According to r²SCAN+rVV10, tetragonal SnHg₂Se₄ (I4̄) has a density of 7.05 g/cm³, an energy above competing phases of 12 meV/atom and a cohesive energy of 2.57 eV/atom. Measurements on SnHg2Se4 (I-4) find a density of 7.03 g/cm³ (thiogallate (defect chalcopyrite)).
According to r²SCAN+U, monoclinic CrLi₂Cl₃F (C2/m) has a density of 2.51 g/cm³.
According to r2SCAN, tetragonal ordered In₀.₂Al₀.₈Sb (I4̄) has a density of 4.53 g/cm³ and a cohesive energy of 3.21 eV/atom.
At the r2SCAN level, orthorhombic TiPdBa₂O₅ (Pmm2) shows a density of 6.56 g/cm³, an energy above competing phases of 20 meV/atom and a cohesive energy of 5.68 eV/atom.
According to r2SCAN, orthorhombic Al₃Zn₄Nb₃ (Cmmm) has a density of 6.69 g/cm³, a cohesive energy of 3.92 eV/atom and a states at Fermi level of 0.30 per eV per atom.
At the PBE level, hexagonal V₅C₄P (P6̄m2) shows a density of 5.66 g/cm³, an energy above competing phases of 97 meV/atom, a cohesive energy of 6.68 eV/atom and a states at Fermi level of 0.64 per eV per atom.
According to PBE, hexagonal V₂MgB₆ (P6/mmm) has a density of 4.28 g/cm³, an energy above competing phases of 40 meV/atom, a cohesive energy of 6.05 eV/atom and a states at Fermi level of 0.27 per eV per atom.
According to r2SCAN, tetragonal SnMnNa₃P₃ (P4̄m2) has a density of 3.27 g/cm³, an energy above competing phases of 83 meV/atom and a cohesive energy of 2.95 eV/atom.
According to r2SCAN, rhombohedral Fe₄Cr₂Ge (R3̄m) has a density of 7.76 g/cm³, an energy above competing phases of 155 meV/atom, a cohesive energy of 4.11 eV/atom and a states at Fermi level of 0.79 per eV per atom.
According to r²SCAN+rVV10, cubic Bi₆ScBa₂ (Fm3̄m) has a density of 8.57 g/cm³, an energy above competing phases of 211 meV/atom, a cohesive energy of 3.18 eV/atom and a states at Fermi level of 0.79 per eV per atom.
At the PBE level, calcite-type CrBO₃ shows a density of 4.16 g/cm³, an energy above competing phases of 8 meV/atom and a cohesive energy of 6.11 eV/atom.
According to r2SCAN, hexagonal SnNi₄Y (P6/mmm) has a density of 8.07 g/cm³, an energy above competing phases of 43 meV/atom, a cohesive energy of 4.66 eV/atom and a states at Fermi level of 0.75 per eV per atom.